Simulation summary

Q: What does OFR2 give for monoclinic N3Ta2 [P21/m] (remark: the magnetic order is undecided)?
A: The net magnetization is 0.0 μ_B/atom.

Q: What does r2SCAN+rVV10 give for the (100) facet of cubic Bi2MgS4 [Fd-3m]?
A: The E_surf is 0.5 J/m2.

Task: estimate the r2SCAN+rVV10 result for orthorhombic CuHf4Rh [Cmmm].
Answer: formation energy -0.4 eV per atom

Task: estimate the r2SCAN result for orthorhombic Au2MgO16S4 [Fdd2].
Answer: separation between the self-trapped electron level and the bottom of the conduction band 1.71 eV, electron self-trapping energy 0.90 eV and depth of the self-trapped electron level on Au 1.71 eV

Q: What does r2SCAN, against HSE06's band edges give for a Cr_Al center in tetragonal Al4C2SSe [I-4]?
A: The donor depth below Ec is 0.82 eV, the acceptor level above the VBM is 2.26 eV, the depth ΔE of the deepest defect level from the closer of Ec and Ev is 0.82 eV, the defect-related photoluminescence (PL) peak energy is 1.06 eV and the classical energy barrier to non-radiative capture at the defect is 0.71 eV.

Q: What does HSE06 give for monoclinic Ba3O6Ru [P21/c]?
A: The calculated band gap is 1.4 eV.

Q: What does r2SCAN give for monoclinic CuGa3Mg3 [C2/m]?
A: The net magnetization is 0.0 μ_B/atom.

Q: What does r2SCAN give for orthorhombic AsMgPSi [I212121]?
A: The shallow-donor binding energy in the hydrogenic effective-mass approximation is 45.2 meV, the effective Bohr radius of a hydrogenic donor is 15.2 angstrom and the static dielectric constant for point-charge screening is 10.5.